First-principles data

According to HSE06, ZnSnP2O7 (P-1, triclinic) has a theoretical Eg (direct) of 5.08 eV, a theoretical band gap with SOC of 4.95 eV, a density of 3.66 g/cm³ and an energy relative to competing phases of 35 meV per atom. At the HSE06 level, Ca3Bi2Te6 (R-3m, rhombohedral) shows a theoretical Eg (direct) of 1.52 eV and a theoretical band gap with SOC of 0.48 eV.